rev-vdW-DF2 run on the reaction Mo(CH2CHCH2)Cp(CO)2* → Mo(CH2CHCH)Cp(CO)2* + H* on Mo(110) precovered with 11.4 H per nm², 1.75 nm² cell (remark: this method missed its lab check on clean surfaces' barriers; an adsorbed state may be short-lived) finished: activation barrier from the adsorbed reactant = 0.40 eV
r2SCAN+rVV10//rev-vdW-DF2 run on reaction Ru(acac)2(CO)* → Ru(acac)2* + CO* on Ru(0001), acac: acetylacetonate (remark: the same calculation in rev-vdW-DF2 missed its lab check) finished: activation barrier from the adsorbed reactant = 0.61 eV